Compound	Symmetry	Theory	Formation enthalpy [eV per atom]
Ca2Rh3Sb	R-3m	DFT (LDA)	-0.7
tetragonal Rb<sub>2</sub>SF<sub>4</sub>Cl<sub>2</sub>	I4/m, No. 87	DFT-HSE06	-1.7
ScAl2Si2	P-3m1	DFT (LDA)	-0.3
orthorhombic Br<sub>4</sub>ICl<sub>3</sub>	Imm2, No. 44	rVV10	-0.4